compound	space group	case	method	strain energy E_s [meV/atom]	stress along the uniaxial loading direction (positive for tension) [GPa]
CsB3S5	P1	-1.5% uniaxial strain along [100]	DFT-PBEsol	0.847	-0.767